Mg2CdC3N6 (space group C2/m, No. 12) was studied in HSE06 (remark: doubtful: it includes the strain energy of another functional's geometry), where its energy of mixing from MgCN2 and CdCN2 in the R-3m structure equals 6.100 meV/atom.